First-principles data

compound & symmetry & theory & result \\
\hline
Zr$_{2}$CoZn & P4/mmm & r2SCAN & 4d orbital population per Zr atom (occupied states) 3.4; occupied Zr 4d band centre relative to E$_{F}$ -1.87 eV; 3d orbital population per Co atom (occupied states) 7.7; occupied Co 3d band centre relative to E$_{F}$ -2.38 eV; 3d orbital population per Zn atom (occupied states) 9.9; occupied Zn 3d band centre relative to E$_{F}$ -7.21 eV \\
Tm$_{5}$Ge$_{3}$C & P6$_{3}$/mcm & r2SCAN & 5d orbital population per Tm atom (occupied states) 2.0; 4s orbital population per Ge atom (occupied states) 1.4; occupied Ge 4s band centre relative to E$_{F}$ -8.25 eV; 4p orbital population per Ge atom (occupied states) 3.2; occupied Ge 4p band centre relative to E$_{F}$ -2.00 eV; 2p orbital population per C atom (occupied states) 3.3 \\
Sc$_{3}$NbSn$_{2}$C$_{2}$ & P3m1 & r2SCAN & 5p orbital population per Sn atom (occupied states) 2.8; occupied Sn 5p band centre relative to E$_{F}$ -2.87 eV; 2p orbital population per C atom (occupied states) 3.4; occupied C 2p band centre relative to E$_{F}$ -2.87 eV \\
YIr$_{3}$B & Pm$\bar{3}$m & r2SCAN & 4d orbital population per Y atom (occupied states) 2.1; occupied Y 4d band centre relative to E$_{F}$ -3.34 eV; 5d orbital population per Ir atom (occupied states) 7.9; occupied Ir 5d band centre relative to E$_{F}$ -3.23 eV; 2p orbital population per B atom (occupied states) 2.6; occupied B 2p band centre relative to E$_{F}$ -5.63 eV \\
CsTlHfCl$_{6}$ & P$\bar{3}$1c & r2SCAN+rVV10 & 5p orbital population per Cs atom (occupied states) 6.0; occupied Cs 5p band center relative to the valence band maximum -6.17 eV; 6s orbital population per Tl atom (occupied states) 2.0; occupied Tl 6s band center relative to the valence band maximum -2.53 eV; 6p orbital population per Tl atom (occupied states) 0.7; 5d orbital population per Hf atom (occupied states) 2.4 \\
TiTa$_{2}$Si$_{2}$ & P4/mbm & r2SCAN & 3d orbital population per Ti atom (occupied states) 2.9; occupied Ti 3d band centre relative to E$_{F}$ -2.01 eV; 5d orbital population per Ta atom (occupied states) 4.3; occupied Ta 5d band centre relative to E$_{F}$ -2.91 eV; 3p orbital population per Si atom (occupied states) 2.9; occupied Si 3p band centre relative to E$_{F}$ -4.38 eV \\
Y2InN & P63/mmc & r2SCAN & 2p orbital population per N atom (occupied states) 4.1; occupied N 2p band centre relative to E$_{F}$ -3.62 eV \\
Na$_{2}$TlCl$_{3}$ & Pmc2$_{1}$ & r2SCAN+rVV10 & 6s orbital population per Tl atom (occupied states) 1.9; occupied Tl 6s band center relative to the valence band maximum -3.22 eV; 6p orbital population per Tl atom (occupied states) 0.8; 3p orbital population per Cl atom (occupied states) 5.6; occupied Cl 3p band center relative to the valence band maximum -1.81 eV \\
C$_{7}$H$_{4}$OCl$_{2}$ & P2$_{1}$ & r2SCAN+rVV10 & 2p orbital population per C atom (occupied states) 2.7; occupied C 2p band center relative to the valence band maximum -4.88 eV; 1s orbital population per H atom (occupied states) 0.7; occupied H 1s band center relative to the valence band maximum -5.77 eV; 2p orbital population per O atom (occupied states) 4.6; occupied O 2p band center relative to the valence band maximum -3.33 eV \\
VCrGa & I4mm & r2SCAN & 4p orbital population per Ga atom (occupied states) 2.4; occupied Ga 4p band center relative to the valence band maximum -3.42 eV \\
CH$_{4}$Co$_{2}$O$_{7}$P$_{2}$ & C2/c & r2SCAN+rVV10 & 3d orbital population per Co atom (occupied states) 7.2; occupied Co 3d band center relative to the valence band maximum -2.17 eV; 1s orbital population per H atom (occupied states) 0.5; occupied H 1s band center relative to the valence band maximum -7.51 eV; 2p orbital population per C atom (occupied states) 3.6; occupied C 2p band center relative to the valence band maximum -6.11 eV \\
YAl7N8 & Cm & r2SCAN & 4d orbital population per Y atom (occupied states) 1.5; occupied Y 4d band center relative to the valence band maximum -2.45 eV; 3p orbital population per Al atom (occupied states) 0.8; occupied Al 3p band center relative to the valence band maximum -3.12 eV; 2p orbital population per N atom (occupied states) 4.5; occupied N 2p band center relative to the valence band maximum -2.39 eV \\